Formula	Space group	Theory	Calculated electronic band gap [eV]
MnPtRhSc	F4̄3m	r2SCAN	0.00
Fr₃H₅Mg	I4/mcm	HSE06	3.13
Hf5Ru6Sn	Immm	r2SCAN	0.00
kermesite (OS₂Sb₂)	-	GW (G0W0 from r2SCAN)	2.21
Al₄FeY	P2₁/m	r2SCAN	0.00
IrO₄Rb₄	I4/m	HSE06	2.42
AgAsS₃	Pnma	HSE06	2.07
AmLi₇O₆	R3	HSE06	2.80
γ-Na2B4O7	P-1	HSE06	6.80
TlGaCl4	Pnma	HSE06	5.43
Cl₈CsGeMn₂	P3̄	HSE06	1.02
S₄Ti₃V	P2/m	HSE06	0.00